## Mn₃Pd₁₂Sb (space group P4/mmm), neutral Sb on the Mn site (site 2 of 2), 32-site supercell
PBEsol results
density of states within about 0.4 eV of the Fermi level: 0.711 states/eV per atom
spin polarisation near the Fermi level: 11.99 %
net spin moment of the cell: 22.05 μB
largest spin moment on one atom: 4.010 μB

## YCoIn₅ (space group P4/mmm)
r²SCAN results
density of states within about 0.4 eV of the Fermi level: 0.380 states/eV per atom

## W2Ir3Co3 (space group Amm2), Ni substituting for Ir (site 1 of 2), 1 in 12
r2SCAN+rVV10 results
density of states within about 0.4 eV of the Fermi level: 0.543 states/eV per atom
spin polarisation near the Fermi level: 8.43 %
net spin moment of the cell: 12.21 μB
largest spin moment on one atom: 1.482 μB

## HfVS₂Te₂ (space group P2/m)
r²SCAN results
density of states within about 0.4 eV of the Fermi level: 0.452 states/eV per atom
spin polarisation near the Fermi level: 62.13 %
largest spin moment on one atom: 1.504 μB

## L10 AuCu, Mo at the Au position, 1 out of 16
LDA results
density of states within about 0.4 eV of the Fermi level: 0.380 states/eV per atom

## BaCa₃Pt₆Cu₂ (space group R3m)
r²SCAN results
density of states within about 0.4 eV of the Fermi level: 0.437 states/eV per atom
shear modulus (Hill average): 46.52 GPa
Young's modulus (Hill average): 123.5 GPa
energy of mixing from Ca2Pt3Cu and Ba2Pt3Cu in the R-3m structure: 19.42 meV/atom
Poisson's ratio (Hill average): 0.327
longitudinal speed of sound in a polycrystal: 3.971 km/s

## Ir₂Rh₉Pt (space group P4/mmm), neutral Rh vacancy (site 4 of 4), 48-site supercell
HSE06 results
density of states within about 0.4 eV of the Fermi level: 0.883 states/eV per atom

## Sr2Zn3InAl4 (space group P-4m2)
BEEF-vdW results
density of states within about 0.4 eV of the Fermi level: 0.330 states/eV per atom

## Sc₂Pt₄AlSi₃ (space group P4̄m2)
r2SCAN+SOC results
density of states within about 0.4 eV of the Fermi level: 0.477 states/eV per atom

## HfTi₄MoSi₄ (space group P4/m)
PBEsol results
density of states within about 0.4 eV of the Fermi level: 0.509 states/eV per atom
energy of mixing from Hf5MoSi4 and Ti5MoSi4 in the P4/m structure: 25.59 meV/atom

## Ni₃Sb (space group Pm3̄n)
vdW-DF results
density of states within about 0.4 eV of the Fermi level: 1.199 states/eV per atom

## Ca₂Pt₄AgGa₃ (space group P4̄m2)
MS-B86bl results
density of states within about 0.4 eV of the Fermi level: 0.359 states/eV per atom

## CaCu₃S₃ (space group R3̄), Sc at the Ca position, 1 out of 8
HSE06 results
density of states within about 0.4 eV of the Fermi level: 0.457 states/eV per atom

## VMn₂As (space group Fm3̄m), Ge at the As position, 1 out of 8
WC results
density of states within about 0.4 eV of the Fermi level: 0.582 states/eV per atom

## Sc₄AsS₂ (space group P2₁/m)
HSE06 results
density of states within about 0.4 eV of the Fermi level: 0.421 states/eV per atom

## ReAl12 (space group Im-3), In substituting for Al, 2.08% In
HSE06 results
density of states within about 0.4 eV of the Fermi level: 0.215 states/eV per atom

## MnGa₄ (space group Im3̄m), Al at the Mn position, 1 out of 8
r2SCAN+rVV10 results
density of states within about 0.4 eV of the Fermi level: 0.327 states/eV per atom
spin polarisation near the Fermi level: 3.17 %
largest spin moment on one atom: 2.051 μB

## VMoSb₄ (space group Cm), Re at the Mo position, 1 out of 6
r²SCAN results
density of states within about 0.4 eV of the Fermi level: 0.502 states/eV per atom

## Sc₃Ru₂Pt (space group P3̄m1)
HISS results
density of states within about 0.4 eV of the Fermi level: 0.336 states/eV per atom

## HfPd₃ (space group Pm3̄m), Ti at the Hf position, 1 out of 8
vdW-DF2 results
remark: doubtful: the average over energy may be far from the value at the Fermi level itself, and can even change the other way
density of states within about 0.4 eV of the Fermi level: 0.289 states/eV per atom

## Y₅Al₃C₄ (space group P4/mbm)
HSE06 results
density of states within about 0.4 eV of the Fermi level: 0.238 states/eV per atom

## IrPt (space group P4/nmm)
r²SCAN results
density of states within about 0.4 eV of the Fermi level: 1.093 states/eV per atom

## Ag₃Al₄ (space group R3), neutral Al self-interstitial, 28-site supercell
vdW-DF2 results
density of states within about 0.4 eV of the Fermi level: 0.326 states/eV per atom

## BaCaZn₂Sn₂ (space group P3̄m1)
r²SCAN results
density of states within about 0.4 eV of the Fermi level: 0.196 states/eV per atom

## CaMg₂Cu₂ (space group I4/mmm), neutral Ca on the Cu site, 25-site supercell
r2SCAN+D3(BJ) results
density of states within about 0.4 eV of the Fermi level: 0.486 states/eV per atom

## LuCu₂O₄ (space group I4₁/a), Cd at the Cu position, 1 out of 8
r²SCAN results
density of states within about 0.4 eV of the Fermi level: 0.132 states/eV per atom
spin polarisation near the Fermi level: 49.14 %
net spin moment of the cell: 3 μB
largest spin moment on one atom: 0.582 μB

## Ga2Al6N4Sb3As (space group Cm)
PBEsol results
density of states within about 0.4 eV of the Fermi level: 0.251 states/eV per atom

## InGaNAs (space group Cm)
BEEF-vdW results
density of states within about 0.4 eV of the Fermi level: 0.132 states/eV per atom

## Ti₄C₂AsP (space group P6̄m2), neutral C on the As site, 32-site supercell
HSE06 results
density of states within about 0.4 eV of the Fermi level: 0.416 states/eV per atom

## Ca₂Ag₆Zn (space group P3̄m1)
r2SCAN+rVV10 results
density of states within about 0.4 eV of the Fermi level: 0.342 states/eV per atom

## CaLaY₂Ru (space group P4/mmm)
r2SCAN+SOC results
density of states within about 0.4 eV of the Fermi level: 0.965 states/eV per atom

## ScCoP (space group P31m), neutral Co vacancy, 27-atom cell
PBEsol results
density of states within about 0.4 eV of the Fermi level: 0.615 states/eV per atom
spin polarisation near the Fermi level: 3.08 %
net spin moment of the cell: 1.563 μB
largest spin moment on one atom: 0.331 μB